DFT results

RPBE against the same mixture predicts that YZr3N5 (space group Cm) (compare: mixture) has a RPBE formation energy with respect to the mixture of competing phases of 30 meV/atom.
DFT (PBE) predicts that niggliite (PtSn) has a heat of formation of -0.6 eV per atom. Experiment gives it a formation enthalpy of -117 kJ/mol (NiAs type, 298 K).
r2SCAN+rVV10 predicts that the (103) facet of NiTi2S4 (space group C2/m) has an E_vac − EF of 5.2 eV.
hybrid DFT (HSE06) predicts that rhombohedral barium titanium oxide (space group R3m) has a calculated electronic band gap of 4.0 eV. Measurements on BaTiO3 (perovskite, P4mm) find a band gap of 3.3 eV (approximate).